Simulation summary

* Rb2Cu2HfS4 (C222), +3% uniaxial deformation along [001]: PET-MAD-S 1.6 (machine-learned potential) lowest ω_opt(Γ) (< 0 if imaginary) 51.16 cm-1
* CsK4CuO2Se (P4/mmm): MACE-MPA-0 (machine-learned potential) lowest ω_opt(Γ) (< 0 if imaginary) 41.12 cm-1